Formula & Space group & System & Theory & Remark & Result \\
\hline
diamond cubic Si & - & S-C pair (S_Si–C_Si), charge +1, spin 1/2, about C3v symmetry, nucleus: Si with 4 Si at 2.35 to 2.36 Å, 4.01 Å from the atom with the most spin, mean of 3 alike & DD-PBE0 on HSE06 geometries & sensitive to the k-mesh; the isotropic part lacks core polarization & isotropic ²⁹Si hyperfine coupling a 3.81 MHz; axial ²⁹Si hyperfine coupling b (A∥ = a + 2b) -0.63 MHz \\
a-InGaZnO4 at a low density of 4.75 g/cm³ & - & O atom (bonded to 1 Ga and 2 Zn; 3.75 Å from the defect) at an O vacancy holding two H (charge +2; as one H on metal and a hydroxyl; the missing O was bonded to 1 Ga and 2 Zn; nearest metals Ga at 1.8 Å, Zn at 2.5 Å, Zn at 2.8 Å, In at 3.1 Å and Ga at 3.7 Å) & HSE06 on r²SCAN geometries & such values missed their lab check; a learned potential made the glass & quadrupole coupling C_Q of ¹⁷O 4.60 MHz \\
wurtzite Al0.75Sc0.25N containing 8.33 at.% gallium relative to total cations & - & (0001) layer under equibiaxial strain of -1%, one Al32Sc12Ga4N48 special quasi-random cell, domain-wall-free polarity inversion through the h-BN-like layered structure & PBEsol & the same calculation in r2SCAN+rVV10 missed its lab check; real films switch at far lower fields & intrinsic coercive field from the path's steepest slope (forward) 29.0 MV/cm; intrinsic coercive field from the path's steepest slope (backward) 28.7 MV/cm \\
α-Al2O3 & No. 167 & Zn substituting for Al, charge 0, spin 1/2, about C1 symmetry, nucleus: O with 3 Al at 1.83 to 1.94 Å and 1 Zn at 2.12 Å, 2.6 Å from the atom with the most spin & DD-PBE0 on HSE06 geometries & - & isotropic ¹⁷O hyperfine coupling a -0.88 MHz; axial ¹⁷O hyperfine coupling b (A∥ = a + 2b) -6.46 MHz; quadrupole coupling eQVzz/h of ¹⁷O 1.84 MHz; net spin on the atom (in its Voronoi cell) 0.034 electrons \\
splitting of CH3C(CH)O* into co-products CH3CO* and CH* on the (211) face of iridium & - & - & rev-vdW-DF2 & - & C-C distance in the transition state (breaking bond) 1.78 Å; magnitude of the transition state's imaginary frequency (rigid slab) 512 cm-1; net Bader charge on the adsorbate in the transition state -0.56 e; zero-point correction to the forward barrier -0.09 eV \\
cubic AlP & - & Ti substituting for Al & DD-RSH-CAM & this method missed its lab check on levels & zero phonon line (electron capture at charge +1) 1.60 eV; relaxation energy (electron capture at charge +1) 0.24 eV; mean phonon energy (electron capture at charge +1) 49 meV; lower bound on the Huang Rhys factor (electron capture at charge +1) 5.0; classical barrier to nonradiative capture (electron capture at charge +1) 1.89 eV; emission peak if radiative (electron capture at charge +1) 1.36 eV \\
gaseous Sr(OH)⁺ & - & singlet, cation of: hydroxostrontium & ωB97X-D3(BJ) & - & Hirshfeld charge on the Sr atom 1.36 e; Hirshfeld charge on the hydroxo ligand -0.36 e \\
IrAl & No. 221 & aluminum atoms randomly occupying iridium lattice sites, c = 11.8/100 per lattice site, or 24% relative to Ir sites only & PBEsol & a cell changed shape, which a film might not allow & root-mean-square displacement of the atoms from their lattice sites 0.17 Å; largest principal strain against the perfect crystal at equal volume (in any cell, uncertain by up to 2 points) 11.5 % \\